First-principles data

HSE12s gives Sr₂AgBi (No. 123) (initialized in form 2 of P4/mmm) (remark: doubtful: it includes the strain energy of another functional's geometry) an energy relative to the P4/mmm (form 1) phase of -73.42 meV atom⁻¹.